Calculated properties

| Formula | Case | Theory | Remark | Distance between the attacked Si and the leaving N [Å] | Si–H attack distance (target atom to the attacking atom of the molecule) [Å] | Distance of the transferred hydrogen from the incoming molecule's attacking hydrogen [Å] | Distance between the leaving-group nitrogen and the transferring hydrogen [Å] |
|---|---|---|---|---|---|---|---|
| hydrogenated amorphous silicon carbonitride (SiCN:H) with 21% H (modelled as Si46N32C26H28) | reaction Si-N + H2 → Si-H + H-N of one molecule with one Si-N bond, at one 1.84 Å bond picked for a low product, with the attacked Si bonded to 1 N and 3 C, and the leaving N to 3 Si at angles of 84° and 132° to the bond, in the product | r²SCAN+rVV10 | the glass is a bond-switching model | 2.96 | 1.47 | 2.07 | 1.01 |